DFT results

| Crystal | Functional | Closest atomic contact across the interface [Å] | Interface dipole (ID) [eV] |
|---|---|---|---|
| rhombohedral La4Ti3O12 (0001) covered by hexagonal Ta3AlC2 (0001) | r2SCAN+rVV10 | 1.81 | 2.34 |